Simulation summary

Q: What does vdW-DF3-opt2 give for HfIrAu₂ (space group P4/mmm)?
A: The volume is 17 Å³/atom.

Q: What does r2SCAN meta-GGA give for LiCu₃TiTe₄ (space group P-43m) (+4.5% biaxial strain in the (111) plane, other dimensions held)?
A: The energy relative to the unstrained cell is 26.50 meV/atom and the mean in-plane stress, positive in tension is 3.399 GPa.

Task: estimate the PBEsol+DMFT result for RhAl₅ (space group P4/mmm).
Answer: largest lasting moment of a d shell in the paramagnet 0.053 μB, largest instantaneous moment of a d shell 1.097 μB and mass enhancement of the quasiparticles 1.017

Task: estimate the MEAM (force field) result for VPd (space group Pmma) (+0.75% uniaxial strain along [100]) (remark: without LO-TO splitting).
Answer: top optical phonon 255 cm-1

Task: estimate the HSE06 hybrid DFT result for Hg4SSeTe2 (space group P-42m).
Answer: calculated band gap 0.0 eV

Q: What does DFT-LDA give for BaZnGa₂Ge (space group I-4m2)?
A: The volume is 21 Å³/atom.

Task: estimate the DD-PBE0 result for 2H-YCuO₂ (-1% biaxial strain in the (0001) plane).
Answer: calculated smallest direct gap 4.496 eV

Q: What does PET-OMat-S (machine-learned potential) give for Sc₆Ru₂LiAg₃ (space group I4mm)?
A: The shear modulus (Hill average) is 34.29 GPa, the Young's modulus (Hill average) is 89.67 GPa, the highest zone-centre vibration of the computed cell is 348.1 cm⁻¹, the energy of mixing from Sc3RuAg2 and Sc3RuLi2 in the P4/mmm structure is -13.89 meV/atom, the Poisson's ratio (Hill average) is 0.307 and the longitudinal speed of sound in a polycrystal is 4.598 km/s.

Q: What does HSE06 hybrid DFT give for BaPbTe₂ (space group R-3m)?
A: The calculated smallest direct gap is 2.230 eV.

Task: estimate the PET-OMat-S+D3(BJ) (machine-learned potential) result for ordered Cs₀.₅Rb₀.₅PbCl₃ (space group Pmn2₁).
Answer: shear modulus (Hill average) 8.06 GPa, Young's modulus (Hill average) 20.97 GPa, Poisson's ratio (Hill average) 0.302, longitudinal speed of sound in a polycrystal 2.547 km/s, transverse speed of sound in a polycrystal 1.357 km/s and elastic Debye temperature 142.0 K

Task: estimate the WC result for Sr₂NiCuSb₂ (space group P-6m2).
Answer: density of states within about 0.2 eV of the Fermi level 0.559 states/eV per atom

Q: What does r2SCAN meta-GGA give for InAlO₃ (space group R3c)?
A: The mean electron mass is 0.31 m_e.

Task: estimate the BEEF-vdW result for K₃Na₂AgTe₃ (space group Amm2).
Answer: mean electron mass 0.17 m_e

Q: What does r2SCAN meta-GGA give for NaOsF6 (space group R-3)?
A: The largest spin moment on one atom is 1.672 μB.

Q: What does r2SCAN meta-GGA give for Hg5SeTe4 (space group R3m)?
A: The energy of formation is -0.2 eV/atom.

Q: What does r2SCAN meta-GGA give for RuCoAl (space group Cmcm) (+0.8% biaxial strain in the (001) plane)?
A: The calculated band gap is 0.0 eV.

Task: estimate the HSEsol result for delta-tungsten mononitride (space group P-6m2).
Answer: density of states within about 0.4 eV of the Fermi level 0.380 states/eV per atom

Task: estimate the r2SCAN meta-GGA result for ordered HfGa₀.₅Al₁.₅ (space group R-3m) (remark: doubtful).
Answer: phonon-limited resistivity at 300 K 28 μΩ cm

Q: What does HSE06 hybrid DFT give for La₃SbBiAs (space group C2/c) (at 0.5 GPa)?
A: The volume is 33 Å³/atom.

Q: What does PBE0 give for Na₂LiSe₃ (space group Cm)?
A: The calculated band gap is 2.6 eV.

Q: What does MACE-MPA-0 (machine-learned potential) give for YNi₂Ga₂C (space group P4/mmm)?
A: The bulk modulus is 113 GPa.

Q: What does DFT (PBEsol) give for Cs₂CaS₂O₈ (space group R-3m)?
A: The mean electron mass is 0.51 m_e.

Task: estimate the r2SCAN+D3(BJ) result for IrRh2P3I5Cl (space group Cm).
Answer: volume 25 Å³/atom

Q: What does HSE06 hybrid DFT give for K3Cd2Cl7 (space group I4/mmm) (remark: without LO-TO splitting)?
A: The top optical phonon is 245 cm-1.